Calculated properties

We ran GGA-PBEsol on Ge diffusion along the Σ11 (113)[1-10] symmetric tilt grain boundary in fcc Rh (remark: the same calculation in r2SCAN missed its lab check) and found that its relative energy of substitutional Ge, referenced to the most stable Ge state there is 0.00 eV, its ΔE(Ge_Rh–V_Rh) vs. the lowest-energy Ge configuration there is 1.50 eV and its Ge interstitial(cy) energy relative to the Ge ground-state configuration there is 2.39 eV.